crystal, space group, system, theory, remark, result
"OH-terminated α-cristobalite SiO2(101), 4.9 single SiOH/nm²", -, "reaction O-Ni(dmap)* + H2O → O-Ni(OH)* + Hdmap (co-reactant's ligand exchange; following O-H* + Ni(dmap)2 → O-Ni(dmap)* + Hdmap; the grafted Ni is bonded to one O of the surface; dmap = 1-dimethylamino-2-propoxo), 1.63 nm² simulation cell", transition-state theory on HSE06-D3(BJ)//r²SCAN+rVV10, r2SCAN+rVV10 missed its lab check on barriers; a higher saddle may lie on the way; the products lie above the transition state; the reference surface isn't in its lowest form; the reference surface relaxed to a lower form, "log₁₀ of the first-order rate constant for reaction from the adsorbed state, in s⁻¹, at 300 °C 8.6; log₁₀ of the first-order rate constant for reaction from the adsorbed state, in s⁻¹, at 400 °C 9.2"
NH3* → NH2* + H* on Ru(0001) already carrying 2.9 × 10¹⁴ PF3/cm², -, periodic surface cell of 1.02 square nanometres, r²SCAN+rVV10//rev-vdW-DF2, not checked against measurements, ΔE of reaction with adsorbates at infinite separation -0.08 eV
HfO2, Pca21, "O_i-O_i, charge -1, spin 1/2, about C1 symmetry, nucleus: Hf with 9 O at 2.03 to 2.85 Å, 2.08 Å from the atom with the most spin", HSE, this charge is never the stable one; the electron may be partly the host's own, Voronoi spin population of the atom -0.014 electrons; integrated s spin density inside the atomic PAW sphere -0.001 electrons; atomic p spin population ρ_p (PAW sphere) -0.001 electrons; atomic d spin population ρ_d (PAW sphere) -0.014 electrons
"the second transition state in the aqueous cleavage of the Si-Ge bond of SiH2-Ge on an edge of a ten-atom cage cut from silicon and capped with H, as on a (100) face, with Si elsewhere (a cluster model of SiGe) by water", -, "3 further explicit waters, in pure water, direct path with no adduct; at this point: 2 H transfers", ωB97M-V/SMD//B3LYP-D4, -, central Si atomic charge (IAO) 0.88 e; intrinsic atomic orbital (IAO) charge of the departing germanium -0.27 e
Si, Fd-3m, "interstitial He at the 30° Shockley partial, Burgers vector 1/6⟨112⟩, line along ⟨110⟩, glide plane (111), core structure: glide set, with its core atoms paired along the line, one defect per 15.4 Å of line", HSE06 on r²SCAN geometries, the same calculation in r2SCAN missed its lab check, "segregation energy to the dislocation for charge state 0, sign chosen so that positive means attraction 0.68 eV"
wurtzite Al0.67Sc0.33N(0001) film sandwiched between two Pt(111) electrodes under short-circuit boundary conditions, -, "N = 8 cation planes, ordered alloy, minority cation in zigzag chains, fcc Pt strained to the film, abrupt monodomain model, Ti monolayer substituted for the interfacial electrode plane at the top, polarization directed toward the bottom interface", RPBE on r²SCAN+rVV10 geometries, not checked against measurements; an electrode reconstructed, internal electric field along the film normal (positive along the polarization) 8.9 MV/cm
sapphire (Al2O3), -, "Se_O defect, defect charge +4, off-center Se resembling an interstitial next to a vacancy, scattering by free carriers excluded, 1e20 defects per cm³, mean over crystal directions", r²SCAN + T-matrix and Boltzmann transport, this method missed its lab check on dopants that give free carriers; the defect's scattering is probably a little low, phonon thermal conductivity degradation (T = 300 K) 42 %; increase in thermal resistivity at 300 K 18 m K/kW
the reaction Si3H8* → SiH3SiH2SiH2* + H* on Ni-terminated δ-Ni2Si(100) (axes b < a < c) precovered with 5.7 Cl per nm², -, 1.05 nm² cell, harmonic transition-state theory on rev-vdW-DF2, this method missed its lab check on clean surfaces' barriers; an adsorbate has partly split, "log10 of the reverse rate coefficient in s⁻¹ per surface site at 300 °C, for unit coverages of the reacting species 6.3"
cristobalite-like GeSe2, I-42d, "Au_Ge defect, dopant-favourable growth limit, (Δμ_Au, Δμ_Ge) = (-0.18, -0.9) eV with respect to the elements", r²SCAN+rVV10 with HSE06 band edges, not checked against measurements, ΔE_f(q = -3) with the Fermi energy at the VBM 6.53 eV; formation energy ΔE_f with the Fermi level at the center of the bandgap 1.39 eV
zinc-blende GaAs, F-43m, "Si on Ga's site next to Zn on Ga's site, charge 0, Cs symmetry, local vibrational mode: the highest of 3", r²SCAN, -, "ω_harm 383 cm⁻¹; ω_harm (64-site cell, 1 k-point) 384 cm⁻¹; harmonic wavenumber for ²⁸Si → ³⁰Si isotopic substitution at the Si atom of the defect 372 cm⁻¹"